Calculated properties

When CTe2 in P42/mnm (at 1.5 GPa) is calculated with MS2 (remark: doubtful: the gap is so narrow that the bands may be inverted), the direction-averaged hole mass mh (harmonic mean) is 0.348 m0.
When Nb2SbO7F in Cmmm (-1.5% biaxial strain in the (001) plane) is calculated with PBEsol, the direction-averaged hole mass mh (harmonic mean) is 2.127 m0, the strain energy is 10.80 meV/atom and the mean in-plane stress σ∥ (positive = tensile) is -9.459 GPa.
When NaHCl2 in Pnnm (uniaxial ε_[010] = +4.5%, ε⊥ = 0) is calculated with TASK, the direction-averaged hole mass mh (harmonic mean) is 2.033 m0.
When C3H9ClSi in P21/m (P = 1.5 GPa) is calculated with r²SCAN+rVV10 (remark: doubtful), the direction-averaged hole mass mh (harmonic mean) is 1.611 m0.
When C4H5N3O2 in P1 (uniaxial ε_[010] = +2%, ε⊥ = 0) is calculated with r²SCAN+D3(BJ), the direction-averaged hole mass mh (harmonic mean) is 1.607 m0, the strain energy is 0.382 meV/atom and the σ (uniaxial, tension positive) is 0.634 GPa.
When Na4GaCl5 in C2/m is calculated with PBEsol, the direction-averaged hole mass mh (harmonic mean) is 2.082 m0.
When LaY2O4I in P4/mmm is calculated with BEEF-vdW (remark: doubtful), the direction-averaged hole mass mh (harmonic mean) is 1.446 m0.
When alpha-tetrathiafulvalene (C6H4S4) in P21/c is calculated with LDA, the direction-averaged hole mass mh (harmonic mean) is 2.079 m0.